| crystal | symmetry | theory | calculated band-gap energy [eV] |
|---|---|---|---|
| Cs$_{2}$ReBrCl$_{5}$ | I4mm, tetragonal | DFT-HSE06 | 3.0 |
| NiPdGe | P$\bar{6}$2m, hexagonal | DFT-HSE06 | 0.0 |